We ran r²SCAN on a dilute Al solute in PtB (R-3m) and found that its heat of solution of Al on B's site is -0.19 eV, its heat of solution of Al on B's site at saturation is 1.67 eV, its change of volume by one atom of Al on B's site is 8.6 Å³ and its binding energy of Al on B's site with a vacancy is 0.22 eV.

When VSe2I2(11-2) surface (C2/m, #12) is calculated with r2SCAN+rVV10, the surface energy is 0.18 J/m².